First-principles data

r²SCAN predicts that Cs₂Be₃Se₄ in Ibam has a hole effective mass along the a axis of 0.88 m₀, a hole effective mass along b of 1.2 m₀ and a c-axis hole effective mass of 6.5 m₀.